{"compound": "α-cristobalite SiO2(101) with 4.9 single silanols per nm²", "system": "band of the antisymmetric Hf-O stretch of O bonded to C and Hf (one mode per cell) at the reacting site after the step O-H* + Hf(OEt)4 → O-Hf(OEt)3* + EtOH, 1.6 nm² cell", "method": "r2SCAN+rVV10", "remark": "such values missed their lab check in r2SCAN+rVV10; the product may have lower forms", "ν̃_harm [cm-1]": 507, "harmonic frequency ω of the deuterated analog (D for H) [cm-1]": 468}
{"compound": "a-Ga-Zn-O (cation ratio Ga:Zn = 2:1)", "system": "O atom (bonded to 3 Ga; 3.05 Å from the defect) at interstitial H (charge -1; as a hydroxyl; nearest metals Ga at 2.4 Å, Ga at 2.5 Å, Ga at 2.6 Å, Ga at 2.8 Å and Zn at 3.0 Å)", "method": "r2SCAN meta-GGA", "remark": "such values missed their lab check; a learned potential made the glass; metals trap two of the electrons; includes a lasting rearrangement of the glass", "¹⁷O quadrupole coupling constant (C_Q) [MHz]": 5.99, "η (EFG)": 0.34}
{"compound": "Rh", "space_group": "#225", "system": "decohesion at a (111) layer of phosphorus atoms substituting for rhodium, 4.0 P per nm² or 1 per 4 primitive cells of the plane, neutral cell, cut between atomic planes 2.19 Å apart", "method": "RPBE on rescaled r2SCAN geometries", "remark": "the same calculation in r2SCAN missed its lab check", "E_seg per P atom (bulk → relaxed cleavage surface, negative values weaken cohesion) [eV]": -1.21, "relative change in relaxed work of separation with respect to the pure crystal [%]": -20.7}
{"compound": "α-Al₂O₃", "system": "C(O) center, net spin 0 μB at charge +4 and 1 μB at charge +3", "method": "r2SCAN meta-GGA", "remark": "it has rearranged away from the named sites; the same atoms are lower as another defect; an unsure charge correction", "configuration-coordinate difference ΔQ between the q = +4 and q = +3 equilibrium geometries [amu^½ Å]": 1.81, "maximum displacement of any atom between the q = +4 and q = +3 geometries [angstrom]": 0.25}
{"compound": "diamond cubic Si", "space_group": "Fd-3m", "system": "Sn on Si's site next to interstitial F, net spin 1 μB at charge 0 and 0 μB at charge -1, in a metastable form at charge 0", "method": "r2SCAN + one-dimensional multiphonon theory with HSE06 coupling", "remark": "one charge is never the lowest (negative U); other routes probably dominate; such values missed their lab check badly, and real capture can be far faster", "direct MPE electron capture cross section at 300 K (initial charge 0) [cm²]": 1.5e-20}
{"compound": "first transition state in the aqueous cleavage of the Hf-O bond of Hf(OH)3-OTi(OH)3 (a cluster model of doped or mixed HfO2) by H3PO4", "system": "3 further explicit waters, etchant at 1 mol/L, a path on which the metal first binds the new group; at this point: Hf-O forms", "method": "B3LYP-D4/C-PCM", "modulus of the imaginary frequency ω_i [cm-1]": 81, "incipient Hf–O bond length [angstrom]": 2.878}
{"compound": "monoclinic HfO₂", "system": "Ir(Hf) center, charge 0, spin 1/2, about C1 symmetry, nucleus: Hf with 7 O at 2.05 to 2.29 Å, 3.35 Å from the atom with the most spin", "method": "HSE06 hybrid DFT", "spin density integrated over the atom's Voronoi cell [electrons]": 0.001}
{"compound": "NiCl on Si-terminated NiSi₂(111) with 7.8 H atoms per nm² preadsorbed", "system": "1.15 nm² cell", "method": "r2SCAN+rVV10//rev-vdW-DF2", "remark": "the same calculation in rev-vdW-DF2 missed its lab check on clean surfaces; an adsorbed state may be short-lived", "formation energy (reference species: Ni(s), HCl(g), H₂(g)) [eV]": -0.43, "change in adsorbate binding energy from the clean surface (positive = weakened, negative = strengthened) [eV]": 0.99}
{"compound": "a-In–Ga–Zn–O with cation ratio In:Ga:Zn = 3:1:2", "system": "O atom (neighbours Zn at 1.87 Å (which has 4 O), Zn at 1.93 Å (4 O), Zn at 1.93 Å (4 O), In at 2.29 Å (4 O); 2.53 Å from the defect) at an O vacancy with one H 2.8 Å away (charge -1; as H on metal; the missing O was bonded to 1 In, 1 Ga and 2 Zn; the metals nearest to the vacant site are Ga at 1.5 Å, In at 1.8 Å, Zn at 2.7 Å, Zn at 2.9 Å and Zn at 3.0 Å)", "method": "HSE06 ΔSCF on r2SCAN geometries", "remark": "not checked against measurements; a learned potential made the glass; it may ionize in a larger cell; metals trap two of the electrons, and in HSE06 such forms are almost never as stable as charge +1; without the cell's charged background, about 0.2 eV higher per unit of positive charge", "ΔE_B(O 1s) with respect to the pristine-film O average [eV]": -0.49}
{"compound": "amorphous Al₂O₃ layer on a bixbyite-structured In₂O₃(001) substrate", "system": "O atom (bonded to 2 Al at 1.70 to 1.72 Å with an angle of 132°; 2.9 Å from the defect's centre; 4.7 Å into the amorphous Al2O3 from the interface) at an O vacancy (charge +2; 1.9 Å into the amorphous Al2O3 from the interface) in a stack", "method": "r2SCAN ΔSCF on HSE06 geometries", "remark": "atoms' shifts narrowly missed their lab check; one small model of the interface; includes a wider rearrangement of the stack", "O 1s chemical shift relative to the same atom in the absence of the defect [eV]": -1.35}
{"compound": "unsaturated bond on a Ge atom bonded to three other Ge atoms, close to the interface of Al₂O₃ on Ge(001)", "system": "0.7 Å into the Ge from interface 1, the upper (001) face of Ge against Al2O3, total charge 0, reaction: Ge• + NH3 → Ge-NH2 + H", "method": "RPBE + transition-state theory with a kT/h prefactor", "remark": "one path at one site in one model; the bonds that change differ from those named; the released atom ends up bonded, not free; a carrier stays in the bands, so the reacting atoms have another charge; not checked against measurements", "base-10 logarithm of the zero-point-corrected forward rate in s⁻¹ at 125 °C": -1.4, "base-10 logarithm of the zero-point-corrected forward rate in s⁻¹ at 400 °C": 4.7, "log10 of the ZPE-corrected reverse rate constant in s⁻¹ at 125 °C": -7.9, "log10 of the ZPE-corrected reverse rate constant in s⁻¹ at 400 °C": 0.8}
{"compound": "a free-standing (001) film of 10 cation layers cut from α-PbO2-type (Pbcn) SnO2", "system": "indexed on a 4.7 × 5.7 × 5.2 Å cell, bare", "method": "r2SCAN+rVV10", "remark": "not checked against measurements", "⟨d_M–O⟩ for surface μ_2-O [angstrom]": 1.99, "average Bader charge on surface O atoms bonded to 2 cations [e]": -1.20, "⟨d_M–O⟩ for surface μ_3-O [angstrom]": 2.13, "average Bader charge on surface O atoms bonded to 3 cations [e]": -1.26}
{"compound": "a-Ga-Zn-O (cation ratio Ga:Zn = 5:1)", "system": "Ga atom (bonded to 4 O; 3.97 Å from the defect) at an O vacancy (charge +2; the missing O was bonded to 2 Ga and 1 Zn; nearest metals Zn at 2.1 Å, Ga at 2.4 Å, Ga at 2.6 Å, Ga at 2.9 Å and Ga at 3.2 Å)", "method": "r2SCAN meta-GGA", "remark": "not checked against measurements; a learned potential made the glass; without the cell's charged background, about 0.2 eV higher per unit of positive charge; with the core hole its sign may differ", "initial-state chemical shift of the Ga 1s binding energy from its mean in the defect-free film [eV]": 0.42, "Ga 1s binding energy shift without final-state effects, relative to the same atom in the absence of the defect [eV]": 0.04}
{"compound": "amorphous In-Ga-Zn oxide (In:Ga:Zn = 1:3:6)", "system": "In atom (neighbours O at 2.05, 2.07, 2.13, 2.16 and 2.17 Å; nearest metal Ga at 3.07 Å), defect-free, quenched sample 8", "method": "LAK ΔSCF on r2SCAN geometries", "remark": "not checked against measurements; a learned potential made the glass", "ΔE_B(In 3d) with respect to the pristine-film In average [eV]": -0.31}
{"compound": "HfF₄ (100) surface", "system": "ligand transfer F* + AlCl(CH3)2 → Cl* + AlF(CH3)2, which hands Cl to a top Hf atom (originally bonded to 6 F), 1.52 nm² cell", "method": "ωB97M-V//r2SCAN+rVV10", "remark": "not checked against measurements", "energy of the most strongly bound state found relative to the separated reactants [eV]": -2.02, "E(separated products) − E(most strongly bound state found) [eV]": 2.02}
{"compound": "β-Si₃N₄(0001) with surface group densities of 6.0 nm⁻² for NH₂ and 6.0 nm⁻² for NH", "system": "etch step (*N)2(*NH)Si(CH3) + HCl(g) → (*N)2(*NH)SiCl + CH4(g) (HCl replacing CH3), 1.50 nm² cell", "method": "rev-vdW-DF2//r2SCAN+rVV10", "remark": "not checked against measurements", "energy of reaction for infinitely separated reactants and products [eV]": -1.23, "reaction energy ΔE_r (free reactants to adsorbed products, desorption excluded) [eV]": -1.35, "desorption energy of the gas-phase product [eV]": 0.12}